Calculated properties

Ru(0001) (clean surface), MoO2Cl2 adsorbed on a full inhibitor layer of butanal (bound by butanal → C4H7O* + ½ H2; 3.8 per nm²), 1.57 nm² surface unit cell
functional: r²SCAN+rVV10
shortest distance from the molecule's Cl to the surface's Ru: 2.41 Å
shortest distance from the molecule's Mo to an inhibitor's O: 2.02 Å
height of the precursor's Mo above the undisturbed layer's top heavy atom: -0.6 Å
net Bader charge of the adsorbed molecule: -0.18 e